Formula & Space group & Case & Method & Remark & Result \\
\hline
AlAcO$_3$ & Pm$\bar{3}$m, No. 221 & (210) slab & r2SCAN & - & surface energy 1.6 J/m² \\
rhombohedral BiAlO$_3$ & - & - & r2SCAN+rVV10 & - & binding energy of a hydrogen-like acceptor 19.52 meV; orbital radius of a hydrogen-like acceptor 7.2 Å; binding energy of a hydrogen-like donor 2.72 meV; orbital radius of a hydrogen-like donor 53.5 Å; static permittivity that screens a point charge 50.2 \\
KYb$_3$Si$_5$ & Cmcm, No. 63 & - & r2SCAN+rVV10 & the magnetic order is undecided & largest atomic moment 0.25 μB; magnetisation 0.00 T; size of the spin polarisation at Fermi level 0.0 %; lead of parallel spins over the best other order -3 meV per magnetic atom \\
Lu$_3$Cu$_4$Sn$_4$ & C2/m, No. 12 & - & r2SCAN & - & net magnetic moment 0.0 μB per atom \\